DFT results

Crystal & Case & Functional & Remark & Result \\
\hline
a-GaZnO (Ga:Zn = 5:1) & Ga atom (bonded to 4 O; 2.84 Å from the defect) at an O vacancy holding one H (charge +1; as H on metal; the missing O was bonded to 2 Ga and 1 Zn; nearest metals Ga at 1.7 Å, Zn at 2.0 Å, Ga at 2.5 Å, Ga at 2.8 Å and Ga at 3.2 Å) & LAK on r²SCAN geometries & such values missed their lab check; a learned potential made the glass & C_Q (e²qQ/h) of ⁷¹Ga 24.9 MHz \\
a-InGaO (In:Ga = 1:5) & Ga atom (bonded to 4 O; 2.39 Å from the defect) at an O vacancy with one H 4.1 Å away (charge +1; as H on metal; the missing O was bonded to 3 Ga; the metals nearest to the vacant site are Ga at 2.2 Å, Ga at 2.6 Å, Ga at 2.9 Å, Ga at 3.1 Å and Ga at 3.1 Å) & r2SCAN meta-GGA & such values missed their lab check; a learned potential made the glass; the sign means little, as η is near 1 & C_Q (e²qQ/h) of ⁷¹Ga -15.8 MHz; asymmetry parameter of the nuclear quadrupole interaction 0.95 \\
amorphous Ga-Zn oxide (Ga:Zn = 2:1) & Ga atom (with a share of the trapped electrons; neighbours O at 1.85, 1.92 and 1.97 Å; nearest metal Ga at 2.37 Å; 1.68 Å from the defect) at an O vacancy (charge 0; the missing O was bonded to 3 Ga; nearest metals Ga at 1.6 Å, Ga at 1.7 Å, Zn at 3.4 Å, Zn at 3.4 Å and Ga at 3.5 Å) & LAK on r²SCAN geometries & such values missed their lab check; a learned potential made the glass; includes a lasting rearrangement of the glass & C_Q (e²qQ/h) of ⁷¹Ga -27.6 MHz; asymmetry parameter of the nuclear quadrupole interaction 0.05 \\